[r2SCAN] AuTe2I in Pmma, No. 51 (remark: doubtful: it includes the strain energy of another functional's geometry): formation enthalpy = -0.2 eV per atom